{"formula": "O8SrV4", "sg": "#12", "xc": "G₀W₀@HSE06", "minimum spin-conserving direct band gap (HSE06+G0W0) [eV]": 2.30, "CBM spin splitting ΔE_CBM (G₀W₀/HSE06) [eV]": 0.37, "G0W0 quasiparticle band gap with an HSE06 starting point [eV]": 2.28, "splitting between majority- and minority-spin valence band edges in HSE06-based G0W0 [eV]": 2.82}